First-principles data

formula	space group	method	result	experimental value
SbSnTe3	No. 11	vdW-DF-cx	D_calc 6.55 g/cm3; ΔE vs. competing phases 21 meV/atom; density of states at the Fermi energy 0.49 per eV per atom	-
In3SbSe6	C2/m	r2SCAN+rVV10	D_calc 5.60 g/cm3; ΔE vs. competing phases 37 meV/atom; cohesive energy 3.24 eV/atom	-
scheelite calcium tungstate	-	r2SCAN+rVV10	D_calc 6.24 g/cm3; ΔE vs. competing phases -135 meV/atom; cohesive energy 6.58 eV/atom	density 6.1 g/cm³ (scheelite, synthetic)
Ru2Sr	No. 227	r2SCAN	D_calc 8.25 g/cm3; ΔE vs. competing phases 339 meV/atom; cohesive energy 4.45 eV/atom; density of states at the Fermi energy 0.77 per eV per atom	-
Ca4ZrO6	R-3c	r2SCAN	D_calc 3.82 g/cm3; ΔE vs. competing phases 139 meV/atom; cohesive energy 6.08 eV/atom	-
LaPtGa3	I4mm	r2SCAN	D_calc 8.99 g/cm3; ΔE vs. competing phases 8 meV/atom; cohesive energy 4.54 eV/atom; density of states at the Fermi energy 0.43 per eV per atom	-
CuSb3Zr2	No. 115	r2SCAN+rVV10	D_calc 7.72 g/cm3; ΔE vs. competing phases 69 meV/atom; cohesive energy 4.63 eV/atom; density of states at the Fermi energy 0.46 per eV per atom	-
Cu4Au3Al2	P-1	r2SCAN	D_calc 11.75 g/cm3; ΔE vs. competing phases 25 meV/atom; cohesive energy 3.87 eV/atom; density of states at the Fermi energy 0.29 per eV per atom	-
B6Ce4Fe3	No. 166	r2SCAN	D_calc 7.34 g/cm3; ΔE vs. competing phases 18 meV/atom; cohesive energy 5.53 eV/atom; density of states at the Fermi energy 0.64 per eV per atom	-
BiLi3S3	No. 148	r2SCAN	D_calc 3.78 g/cm3; ΔE vs. competing phases 31 meV/atom; cohesive energy 3.37 eV/atom	-
SnTe4Zr	No. 36	r2SCAN+rVV10	D_calc 6.23 g/cm3; ΔE vs. competing phases 5 meV/atom; cohesive energy 3.89 eV/atom	-
As2BaOTi2	No. 123	r2SCAN	D_calc 5.48 g/cm3; ΔE vs. competing phases -35 meV/atom; cohesive energy 5.15 eV/atom; density of states at the Fermi energy 0.12 per eV per atom	-
AsSe2	C2	r2SCAN	D_calc 4.45 g/cm3; ΔE vs. competing phases 13 meV/atom; cohesive energy 2.74 eV/atom	-
Rb2SeS2	Cmc21	r2SCAN+rVV10	D_calc 3.46 g/cm3; ΔE vs. competing phases -6 meV/atom; cohesive energy 3.08 eV/atom	-
C2Hf3O	No. 12	r2SCAN+rVV10	D_calc 13.06 g/cm3; ΔE vs. competing phases 27 meV/atom; cohesive energy 8.12 eV/atom; density of states at the Fermi energy 0.23 per eV per atom	-
InLaO	No. 63	HSE06	D_calc 6.24 g/cm3; ΔE vs. competing phases 111 meV/atom	-
Cs2Te3	No. 36	r2SCAN	D_calc 4.58 g/cm3; ΔE vs. competing phases -25 meV/atom; cohesive energy 2.56 eV/atom	-
Hf3N	No. 182	r2SCAN	D_calc 13.13 g/cm3; ΔE vs. competing phases -22 meV/atom; cohesive energy 7.02 eV/atom; density of states at the Fermi energy 0.24 per eV per atom	-
Rb2HgSnTe4	I-42m	r2SCAN	D_calc 5.55 g/cm3; ΔE vs. competing phases -21 meV/atom; cohesive energy 2.50 eV/atom	-
Na2PbO2 (sodium plumbite)	No. 60	r2SCAN+rVV10	D_calc 5.62 g/cm3; ΔE vs. competing phases -29 meV/atom; cohesive energy 3.68 eV/atom	-
B2Li2S5	No. 63	r2SCAN+rVV10	D_calc 1.88 g/cm3; ΔE vs. competing phases 30 meV/atom; cohesive energy 4.29 eV/atom	-
ScSe3	P21/m	optB86b-vdW	D_calc 5.05 g/cm3; ΔE vs. competing phases 111 meV/atom; density of states at the Fermi energy 0.48 per eV per atom	-
TaN	P-62m	r2SCAN	D_calc 14.25 g/cm3; ΔE vs. competing phases -107 meV/atom; cohesive energy 7.69 eV/atom; density of states at the Fermi energy 0.08 per eV per atom	density 14.1 g/cm³ (hexagonal, directly measured, not X-ray density), cohesive energy 7.8 eV per atom (hexagonal, atomization enthalpy at 298 K, thermochemical cycle)
C4CaNi3O12	No. 155	r2SCAN+U	D_calc 3.80 g/cm3; ΔE vs. competing phases 22 meV/atom	-
BaBi2	No. 11	r2SCAN+rVV10	D_calc 8.22 g/cm3; ΔE vs. competing phases -19 meV/atom; cohesive energy 3.26 eV/atom; density of states at the Fermi energy 0.12 per eV per atom	-
AlCNbTi	No. 164	r2SCAN	D_calc 5.25 g/cm3; ΔE vs. competing phases 21 meV/atom; cohesive energy 6.28 eV/atom; density of states at the Fermi energy 0.26 per eV per atom	-
HfTi3N	Pmn21	r2SCAN+rVV10	D_calc 7.24 g/cm3; ΔE vs. competing phases 55 meV/atom; cohesive energy 6.12 eV/atom; density of states at the Fermi energy 0.58 per eV per atom	-
FeLiSi	No. 11	r2SCAN	D_calc 3.71 g/cm3; ΔE vs. competing phases 133 meV/atom; cohesive energy 3.77 eV/atom; density of states at the Fermi energy 0.43 per eV per atom	-
Cu2O11Ta4	No. 15	r2SCAN	D_calc 8.17 g/cm3; ΔE vs. competing phases 36 meV/atom; cohesive energy 6.77 eV/atom	-
GdTl3	No. 221	r2SCAN	D_calc 11.94 g/cm3; ΔE vs. competing phases -20 meV/atom; cohesive energy 2.87 eV/atom; density of states at the Fermi energy 0.52 per eV per atom	-
BiCaLi	No. 62	r2SCAN	D_calc 5.45 g/cm3; ΔE vs. competing phases -80 meV/atom; cohesive energy 2.95 eV/atom	-
Ag2BeSiS4	I-4	r2SCAN	D_calc 4.14 g/cm3; ΔE vs. competing phases -3 meV/atom; cohesive energy 3.91 eV/atom	-